We ran r²SCAN+rVV10 on the etch step (*N)2(*NH)SiF + CHF3(g) → (*N)2SiF2 + *NH(CHF2) (CHF3 breaking the Si-N back bond (to *NH)) on β-Si3N4(0001) with 6.0 NH2 and 6.0 NH per nm² (1.50 nm² cell) (remark: this method missed its lab check on barriers) and found that its activation barrier (from the adsorbed state) is 4.41 eV, its transition-state energy (relative to the separated reactants) is 4.02 eV, its reverse barrier is 1.33 eV and its overall barrier (largest rise from any state to a later one) is 4.41 eV.
When the reaction Si-N + H2O → Si-OH + H-N of one molecule with one Si-N bond in amorphous SiCN:H dielectric whose H atomic fraction is 21% (represented by Si46N32C26H28) (single typical site: bond length 1.79 Å, Si under attack with 4 N neighbors, departing N with 3 Si neighbors and angles to the bond of 115° and 124°) is calculated with r²SCAN+rVV10 (remark: barely checked against measurements; the glass is a bond-switching model; other bonds change too; this glass's gap and easiest reactions may be those of defects; probably about 0.2 eV too low, to judge by coupled cluster on molecules; includes the molecule's move from another atom, where it may react more easily), the activation barrier (from the molecule's lowest state beside the bond) is 1.47 eV.
When the etch step (*Ge)(*GeH)(*Si)SiH + HF(g) → (*Ge)(*GeH)(*Si)SiF + H2(g) (HF replacing H) on (100)-(2×1) Si0.5Ge0.5 with one H on each dimer atom (Si site with initial d(Si–H) = 1.49 Å, d(Si–Si) = 2.36 Å, d(Si–Ge) = 2.40, 2.45 Å, 1.22 nm² supercell) is calculated with RPBE//r²SCAN+rVV10 (remark: r2SCAN+rVV10 missed its lab check on barriers; one random arrangement of the alloy), the activation barrier (from the adsorbed state) is 1.30 eV, the transition-state energy (relative to the separated reactants) is 1.34 eV, the reverse barrier (from the adsorbed products) is 2.19 eV and the overall barrier (largest rise from any state to a later one, desorption included) is 1.34 eV.
We ran ωB97M-V//r²SCAN+rVV10 with a CCSD(T) cluster correction on the reaction O-Sn(NMe2)3* + NH2 → O-Sn(NMe2)2(NMeCH2)* + NH3 (hydrogen abstraction by a radical; following O-H* + Sn(NMe2)4 → O-Sn(NMe2)3* + HNMe2; the grafted Sn is bonded to one O of the surface) on α-cristobalite SiO2(101) surface with a single-silanol density of 4.9 nm⁻² (slab model with a 1.63 nm² lateral cell) (remark: not checked against measurements; a lower path may exist; depends on whether the radical takes a hydrogen bond) and found that its activation barrier (from the adsorbed state) is 0.12 eV, its transition-state energy (relative to the separated reactants) is 0.13 eV, its reverse barrier (from the adsorbed products) is 1.40 eV and its overall barrier (largest rise from any state to a later one, desorption included) is 0.52 eV.
We ran HSE06-D3(BJ)//r²SCAN+rVV10 on the reaction O-H* + Ru(EtCp)(NC4H4) → O-Ru(NC4H4)* + EtCpH (Ru(EtCp)(NC4H4) = (ethylcyclopentadienyl)(pyrrolyl)ruthenium) on amorphous HfO2 surface with an OH density of 6.7 nm⁻² (1.19 nm² of surface per supercell) (remark: r2SCAN+rVV10 missed its lab check on barriers; one patch of a glass that a learned potential made) and found that its activation barrier (from the adsorbed state) is 2.76 eV and its transition-state energy (relative to the separated reactants) is 0.64 eV.
When the reaction SiH2Cl* → SiH2* + Cl* (decomposition of an adsorbed fragment; the group's Cl moves to a surface Si atom that is three or more bonds from its site, and its Si atom bonds to a surface Si atom that is two bonds from its site) at the two atoms of one dimer (Si-SiH2Cl and Si-Cl) on otherwise clean Si(001)-(2×1) with one subsurface P atom directly below the reaction site (slab model with a 2.36 nm² lateral cell) is calculated with RPBE//r²SCAN+rVV10 (remark: r2SCAN+rVV10 missed its lab check on barriers; a state with two lone dangling bonds may have a lower, spin-polarized form), the activation barrier is 0.65 eV.
We ran r²SCAN+rVV10 on the reaction B-O + NH3 → B-NH2 + H-O of one molecule with one B-O bond in borophosphosilicate glass with three B and two P to 14 Si (modelled as Si28B6P4O75) (at the bond with the lowest transition state found) (remark: barely checked against measurements; the glass is a bond-switching model; probably about 0.2 eV too low, to judge by coupled cluster on molecules) and found that its activation barrier (from the molecule's lowest state beside the bond) is 1.01 eV.
We ran r²SCAN+rVV10 on the reaction SiMe3(NMe2) → C5H14NSi* + H* (by C-H scission; SiMe3(NMe2) = (dimethylamino)trimethylsilane) on disordered RuO2 layer on Ru(0001), with 3.8 OH per nm² (a model of ruthenium's native oxide) (1.57 nm² cell) (remark: this method missed its lab check on barriers; includes a change of the surface's moments; includes a rearrangement of the surface; one patch of a glass that a learned potential made) and found that its activation barrier (from the adsorbed state) is 1.34 eV.
When the reaction O-H* + Ge2H6 → O-GeH3* + GeH4 on amorphous Si2N2O functionalized with NH2 at 1.7/nm², OH at 3.4/nm² and NH at 3.4/nm² (1.18 nm² of surface per supercell) is calculated with r²SCAN+rVV10 (remark: this method missed its lab check on barriers; a lower path may exist; its edge-sharing tetrahedra may be unusually reactive; one patch of a glass that a learned potential made; the saddle may be that of another motion; the slab has a lower form), the activation barrier (from the adsorbed state) is 1.76 eV and the transition-state energy (relative to the separated reactants) is 1.29 eV.
When the reaction C6H11O* + H2 → C6H12O + H* at a full inhibitor layer of 3-hexyne (bound by hexyne + H* → C6H11*; 2.7 per nm²) on amorphous TiO2 surface with an OH density of 4.1 nm⁻² (1.46 nm² of surface per supercell) is calculated with HSE06-D3(BJ)//r²SCAN+rVV10 (remark: r2SCAN+rVV10 missed its lab check on layers' densities and losses; one patch of a glass that a learned potential made), the activation barrier (from the adsorbed state) is 1.56 eV, the transition-state energy (relative to the separated reactants) is 1.47 eV, the reaction energy (from the separated reactants to the adsorbed products) is 1.12 eV, the reaction energy (from the separated reactants to the separated products) is 2.08 eV and the desorption energy of the gaseous product is 0.96 eV.
We ran r²SCAN+rVV10 on the reaction EtOH → C2H5O* + H* (by C-H scission; EtOH = ethanol) on bare (111) face of platinum (1.07 nm² of surface per supercell) (remark: this method missed its lab check on barriers; its electronic state is in doubt) and found that its activation barrier (from the adsorbed state) is 0.58 eV and its transition-state energy (relative to the separated reactants) is -0.25 eV.
When the etch step (*Si)3Si• + SF4(g) → (*Si)3SiF + SF3(g) (the dangling bond taking F from SF4) on Si(111), with one H on each top Si atom (1.15 nm² cell) is calculated with rev-vdW-DF2//r²SCAN+rVV10 (remark: r2SCAN+rVV10 missed its lab check on barriers; semilocal DFT tends to lower or remove radicals' barriers), the activation barrier (from the adsorbed state) is 0.32 eV, the transition-state energy (relative to the separated reactants) is -0.24 eV, the reverse barrier (from the adsorbed products) is 1.73 eV and the overall barrier (largest rise from any state to a later one, desorption included) is 0.32 eV.